Q: What does r2SCAN+rVV10 give for a Cl-for-O substitution (next to 3 Lu) in hexagonal Y₂LuScO₆ in P6̄m2 (on 1 of 18 sublattice sites) (remark: doubtful: it includes the strain energy of another functional's geometry)?
A: The energy of substitution is 5.92 eV.

Task: estimate the BLYP result for Cd substituting for Sb in Cu4InSb in F-43m (1 in 4) (remark: doubtful: it includes the strain energy of another functional's geometry).
Answer: energy of substitution -0.85 eV

Q: What does HSE06 hybrid DFT give for a Ni-for-Cu substitution in tetragonal PtAgCu₂ in I4/mmm (on 1 of 16 sublattice sites)?
A: The energy of substitution is 0.68 eV.

Q: What does MS-B86bl give for a Pb-for-In substitution in trigonal InAl₅N₅As in P3m1 (on 1 of 4 sublattice sites)?
A: The energy of substitution is 1.14 eV.

Task: estimate the DFT-LDA result for Bi substituting for Sb in Ti6CSb in R-3 (1 in 4) (remark: doubtful: it includes the strain energy of another functional's geometry).
Answer: energy of substitution 0.98 eV

Task: estimate the GGA-PBEsol result for an O-for-B substitution (site 2 of 4) in beta-B₃Si (on 1 of 48 sublattice sites) (remark: doubtful: the cell isn't fully relaxed).
Answer: energy of substitution 1.07 eV

Task: estimate the HSE06 hybrid DFT result for a Zn-for-Tl substitution (site 1 of 2) in rhombohedral RbTlBr₃ in R3̄ (on 1 of 6 sublattice sites) (remark: doubtful: it includes the strain energy of another functional's geometry).
Answer: energy of substitution 0.17 eV

Task: estimate the r2SCAN+SOC result for a Rb-for-K substitution in hexagonal ordered Cs₂.₅K₀.₅Bi in P6̄m2 (on 1 of 4 sublattice sites) (remark: doubtful: it includes the strain energy of another functional's geometry).
Answer: energy of substitution 0.02 eV

Task: estimate the DFT-LDA result for a Te-for-S substitution (site 2 of 2) in monoclinic ordered AlSCl₀.₅Br₀.₅ in Cm (on 1 of 12 sublattice sites) (remark: doubtful: it includes the strain energy of another functional's geometry).
Answer: energy of substitution 1.50 eV

Task: estimate the DFT-LDA result for a Sb-for-Se substitution (site 1 of 4) in rhombohedral Zn₃Ga₂Se₆ in R3 (on 1 of 18 sublattice sites) (remark: doubtful: it includes the strain energy of another functional's geometry).
Answer: energy of substitution 2.20 eV

Task: estimate the SevenNet-l3i5 (machine-learned potential) result for a Si-for-Mn substitution (next to 6 Al and 6 Mn) in gamma2-Mn₅Al₈ in R3m (on 1 of 10 sublattice sites).
Answer: energy of substitution -0.09 eV

Task: estimate the r2SCAN meta-GGA result for a Cu-for-Pd substitution (6-fold site) in orthorhombic MgPd₃O₆ in Cmmm (on 1 of 12 sublattice sites).
Answer: energy of substitution 0.67 eV